DFT results

Formula	Space group	Case	Theory	E_sol(V) [eV]	V solution enthalpy at saturation [eV]	V impurity relaxation volume Ω_rel [Å³]
C40 TaSi2	P6_422	dilute-limit V incorporation	r²SCAN	-1.16	0.24	-4.9
Ir2Co	Immm	dilute-limit V incorporation	r²SCAN	-1.63	0.59	-1.8